DFT results

Within r2SCAN+rVV10, the etch step (*C)2(*CH)CH + HCl(g) → (*C)2CHCl + *CH2 (HCl breaking the C-C dimer bond) on diamond(100)-(2×1):H, one H per dimer carbon atom (simulation box with 1.01 nm² in-plane area) (remark: the saddle covers only a later part of the step) is found to have a C-Cl distance at the transition state (a bond that the reaction forms) of 2.64 Å, a C-H distance at the transition state (a bond that the reaction forms) of 1.10 Å, a scissile Cl–H bond length in the transition structure of 2.24 Å and a scissile C–C bond length in the transition-state geometry of 2.62 Å.